Calculations on monoclinic ZnTeO<sub>4</sub> (P2/c, #13) with CHGNet 0.3.0 (machine-learned potential) yield a shear modulus (Hill average) of 34.81 GPa, a Young's modulus (Hill average) of 93.43 GPa, a Poisson's ratio (Hill average) of 0.342, a longitudinal speed of sound in a polycrystal of 4.866 km/s, a transverse speed of sound in a polycrystal of 2.385 km/s and an elastic Debye temperature of 352.1 K.